We ran ωB97M-V//r²SCAN+rVV10 on AlMe2Cl adsorbed on α-quartz SiO2(0001) with 9.7 geminal silanols per nm² (undissociated, 0.70 molecules/nm²) (remark: the same calculation in r2SCAN+rVV10 missed its lab check; counts from the monomer, though the vapour can be largely dimers) and found that its adsorption energy (negative if bound) is -1.27 eV.
When Hf(NMe2)4 adsorbed on fluorinated monoclinic HfO2(-111), with 18.3 F per nm² (undissociated, 0.76 molecules/nm²) is calculated with RPA+rSE@PBEsol//r²SCAN+rVV10 (remark: not checked against measurements; the surface is metastable, as it has a lower form; a bond of the surface opens), the adsorption energy (negative if bound) is -2.59 eV.
We ran rev-vdW-DF2 on Ru(CH2CHCHCH2)(PhEt) adsorbed on Ru(0001) precovered with 7.5 H per nm² (1.59 nm² cell, PhEt: ethylbenzene) (remark: this method missed its lab check on clean surfaces) and found that its adsorption energy E_ads (negative = bound) is -3.14 eV and its adsorption energy relative to that on the clean surface (positive = destabilized) is 0.24 eV.
We ran r²SCAN+rVV10 on the Si₂Cl₆ adsorption complex on OH-covered amorphous Al₂O₃, with 7.2 OH groups/nm² (undissociated, 0.90 molecules/nm²) (remark: not checked against measurements; one small patch, and a learned potential made the glass; the surface is metastable, as it has a lower form; a bond of the surface opens) and found that its adsorption energy (negative if bound) is -1.37 eV.
When BHF2 adsorbed on Mo(321) is calculated with optB88-vdW//rev-vdW-DF2 (remark: the same calculation in rev-vdW-DF2 missed its lab check), the adsorption energy E_ads (negative = bound) is -1.15 eV and the formation energy w.r.t. HF(g) + BH₃(g) + H₂(g) is -4.16 eV.
When H₂O on the 2×1 reconstructed Si(100) surface terminated by one Br per dimer atom (undissociated, 0.85 molecules/nm²) is calculated with r²SCAN+rVV10 (remark: not checked against measurements), the adsorption energy (negative if bound) is -0.31 eV.
When MeOH adsorbed on GaN(0001), with OH on three in four of the top Ga atoms and H2O on the rest (coverage 0.95 per nm², intact) is calculated with RPBE-D3//r²SCAN+rVV10 (remark: not checked against measurements; the slab has an unscreened polarization field; the surface is metastable, as it has a lower form), the adsorption energy (negative if bound) is -0.61 eV.